First-principles data

Crystal; Space group; Case; Method; Result
Ga2SnTe; I-42d, No. 122; (001) surface, terminated by a half-occupied layer of Ga over SnTe; r2SCAN+rVV10; shift of the outer Ga atoms toward the vacuum, relative to the slab midplane -1.37 Å
Bi2PdRhSr; P2_1/m, No. 11; (100) surface, terminated by Bi over SrPdBi; r2SCAN+rVV10; shift of the outer Bi atoms toward the vacuum, relative to the slab midplane 0.09 Å
Al4Ba3Pt4; Cmcm, No. 63; (100) surface, terminated by Ba over Pt; r2SCAN; shift of the outer Ba atoms toward the vacuum, relative to the slab midplane -0.18 Å
AsCNb2 MAX phase; -; (0001) surface, terminated by a half-occupied layer of As over Nb; r2SCAN; shift of the outer As atoms toward the vacuum, relative to the slab midplane 0.01 Å
Co2Ge2Lu; I4/mmm, No. 139; (001) surface, terminated by a half-occupied layer of Lu over Ge; r2SCAN; shift of the outer Lu atoms toward the vacuum, relative to the slab midplane -0.54 Å
ordered Hg0.5Cd0.5S; R3m, No. 160; (11-20) surface, terminated by HgCdS2 over HgCdS2; r2SCAN+rVV10; "shift of the outer Cd atoms toward the vacuum, relative to the slab midplane -0.52 Å; shift of the outer Hg atoms toward the vacuum, relative to the slab midplane -0.51 Å"
two-layer pseudowollastonite (CaSiO3); C2/c; (11-1) surface, ending in Ca over O, SiO, O and Ca; r2SCAN; shift of the outer Ca atoms toward the vacuum, relative to the slab midplane -0.82 Å
BPt2; Pnnm, No. 58; (100) surface, terminated by a half-occupied layer of Pt over B; r2SCAN; shift of the outer Pt atoms toward the vacuum, relative to the slab midplane -0.24 Å
CsCl-type CuSc; -; (111) surface, terminated by a half-occupied layer of Cu over Sc; r2SCAN; shift of the outer Cu atoms toward the vacuum, relative to the slab midplane -0.43 Å
SrZn2; Imma, No. 74; (110) surface, terminated by a half-occupied layer of Sr over Zn; r2SCAN; shift of the outer Sr atoms toward the vacuum, relative to the slab midplane 0.05 Å
BLaNRu; P4/nmm, No. 129; (110) surface, terminated by a half-occupied layer of Ru over LaBN; r2SCAN; shift of the outer Ru atoms toward the vacuum, relative to the slab midplane -0.23 Å
F10NbSb; P-1, No. 2; (001) surface, terminated by F over F and F; r2SCAN+rVV10; shift of the outer F atoms toward the vacuum, relative to the slab midplane -0.01 Å
cubic spinel Ga2O4Zn; -; (100) surface, terminated by a half-occupied layer of Zn over 2 O; r2SCAN; shift of the outer Zn atoms toward the vacuum, relative to the slab midplane -0.62 Å
In3Rh4Sc; I4/mmm, No. 139; (001) surface, terminated by a half-occupied layer of In over 2 Rh; r2SCAN; shift of the outer In atoms toward the vacuum, relative to the slab midplane -0.15 Å
F6TiTl2; P-3m1, No. 164; (10-10) surface, terminated by Tl over F; r2SCAN; shift of the outer Tl atoms toward the vacuum, relative to the slab midplane -0.23 Å
AgAl5Se8; P-42m, No. 111; (101) surface, terminated by Se over Se and 2 Al; r2SCAN+rVV10; shift of the outer Se atoms toward the vacuum, relative to the slab midplane 0.35 Å
Au4HfZn; C2/m, No. 12; (100) surface, terminated by Au over Au and HfZn; r2SCAN; shift of the outer Au atoms toward the vacuum, relative to the slab midplane -0.05 Å
Ga4Sb2SeSn; I-42m, No. 121; (001) surface, terminated by a half-occupied layer of Sb over 2 Ga; r2SCAN+rVV10; shift of the outer Sb atoms toward the vacuum, relative to the slab midplane 0.09 Å
CaNNiSi; P4/nmm, No. 129; (100) surface, terminated by CaNNiSi over CaNNiSi; r2SCAN; "shift of the outer Ca atoms toward the vacuum, relative to the slab midplane -0.16 Å; shift of the outer Ni atoms toward the vacuum, relative to the slab midplane -0.19 Å; shift of the outer Si atoms toward the vacuum, relative to the slab midplane 0.15 Å; shift of the outer N atoms toward the vacuum, relative to the slab midplane -0.18 Å"
rock-salt AsTm; Fm-3m, No. 225; (111) surface, terminated by a half-occupied layer of Tm over As; r2SCAN; shift of the outer Tm atoms toward the vacuum, relative to the slab midplane -0.47 Å
2H-GaS; -; (0001) surface, terminated by S over Ga; r2SCAN+rVV10; shift of the outer S atoms toward the vacuum, relative to the slab midplane 0.00 Å
B2 NiSi; -; (110) surface, terminated by NiSi over NiSi; r2SCAN; "shift of the outer Ni atoms toward the vacuum, relative to the slab midplane -0.13 Å; shift of the outer Si atoms toward the vacuum, relative to the slab midplane 0.07 Å"
NdNi2Si2; I4/mmm, No. 139; (103) surface, terminated by Ni over Si; r2SCAN; shift of the outer Ni atoms toward the vacuum, relative to the slab midplane -0.34 Å
S3Sc6Se2; C2/m, No. 12; (131) surface, terminated by S3Sc6Se2 over S3Sc6Se2; r2SCAN; "shift of the outer S atoms toward the vacuum, relative to the slab midplane 0.17 Å; shift of the outer Se atoms toward the vacuum, relative to the slab midplane 0.29 Å"
CoSi2Sm; Cmcm, No. 63; (110) surface, terminated by Sm over Si; r2SCAN; shift of the outer Sm atoms toward the vacuum, relative to the slab midplane -0.19 Å
Be12Nb; I4/mmm, No. 139; (110) surface, terminated by a half-occupied layer of Be over 2 Be and 2 Be; r2SCAN; shift of the outer Be atoms toward the vacuum, relative to the slab midplane -0.09 Å
ε-Cu3Sn; Pmmn, No. 59; (010) surface, terminated by a half-occupied layer of CuSn over 2 Cu; r2SCAN; "shift of the outer Cu atoms toward the vacuum, relative to the slab midplane -0.29 Å; shift of the outer Sn atoms toward the vacuum, relative to the slab midplane 0.00 Å"
BaO9Ti4; Pmmn, No. 59; (011) surface, terminated by BaO over O; r2SCAN; "shift of the outer O atoms toward the vacuum, relative to the slab midplane 0.04 Å; shift of the outer Ba atoms toward the vacuum, relative to the slab midplane -0.44 Å"
HfCoP; Pnma; (100) surface, ending in P over Co; r2SCAN; shift of the outer P atoms toward the vacuum, relative to the slab midplane -0.14 Å
SiO2; P6222; (11-22) surface, ending in O over Si; r2SCAN; shift of the outer O atoms toward the vacuum, relative to the slab midplane -0.28 Å
CaSnSr; Pnma, No. 62; (001) surface, terminated by Sr over Sn; r2SCAN; shift of the outer Sr atoms toward the vacuum, relative to the slab midplane -0.17 Å
Sc3Rh4Zn; R-3m; (10-11) surface, ending in half a plane of Zn over Rh; r2SCAN; shift of the outer Zn atoms toward the vacuum, relative to the slab midplane -0.21 Å